Within a mean-field microkinetic model on optB88-vdW//rev-vdW-DF2 (worse than guessing on published processes), thermal ALD of NiAl on its own Al-terminated (100) surface, Ni(CH2CHCH2)Cp then Al(CH₃)₃ then H₂ (doses: 10 Pa for 2 s then 100 Pa for 10 s then 100 Pa for 10 s, with 5 s purges) (remark: this model missed its lab check; growth from the precursor alone may be false; the precursor already loosens a ligand as it lands; the model has no sink for the precursor's carbon, so any that stays limits growth; saturation is unsure, as dense layers rebuild the surface; growth, off the film's composition, with solid C favoured; the amount may depend on the film's assumed reach; the co-reactant alone keeps depositing its own metal) is found to have a net GPC (Al, 400 °C) of 5.0 atoms/nm² and a net GPC (Ni, 400 °C) of 2.3 atoms/nm².